Simulation summary

r2SCAN+rVV10 with HSE06 band edges predicts that the trigonal Ge2As2Te5(0001)/cubic SrS(100) heterointerface has a hole barrier from Ge2As2Te5 into SrS of 0.63 eV and an electron barrier from SrS into Ge2As2Te5 of -2.33 eV.
r2SCAN+rVV10 with HSE06 band edges predicts that the cubic Si(110)/tetragonal SrCu2O2(100) heterointerface has a hole barrier from Si into SrCu2O2 of 1.02 eV and an electron barrier from SrCu2O2 into Si of -0.96 eV.